Calculated properties

- δ-GaSe [P6$_{3}$mc, no. 186], two-dimensional structure, 3-layer: r2SCAN+D3(BJ) electron affinity χ 3.72 eV [experimental value: GaSe (phase not stated): electron affinity 3.35 eV]
- MgAg$_{2}$ [Immm, no. 71], (001) facet, 13.3 Å thick film: PBE+SOC computed bandgap energy 0.00 eV
- GeSi2O6 [C2], neutral Si-on-Ge antisite, 36-atom cell: WC computed largest E$_{g}$ near the Fermi energy 4.813 eV, computed ε(lowest unoccupied) − ε(highest occupied) 4.813 eV
- SrPbF$_{4}$ [R$\bar{3}$m, no. 166], (11$\bar{2}$0) facet, 8.4 Å thick film: PBE average nearest-neighbor distance 2.406 Å, distance between the top and bottom atomic planes of the slab 6.223 Å, separation of the closest pair of atoms 2.342 Å
- RhAl$_{3}$ [P4/mmm, no. 123], (110) facet, 4.0 Å thick film: MACE-MPA-0 (machine-learned potential) specific surface energy 1.29 J m⁻²
- MnS$_{2}$ [Pa$\bar{3}$, no. 205], iron at the manganese position, x_Fe = 12.5%: PBE length of lattice vector a 5.506 Å, average distance from the impurity site to the 6 nearest atoms 2.272 Å, per-atom volume change ΔV/V$_{0}$ -0.706 %
- fluorite-type PtAl2 [Fm-3m], (111) surface, 10.2 Å film: RPBE (remark: doubtful: it includes the strain energy of another functional's geometry) specific surface energy 1.07 J m⁻²
- Hf2N2O [I4/mmm], (101) surface, 3.7 Å film: r²SCAN electron affinity χ 1.98 eV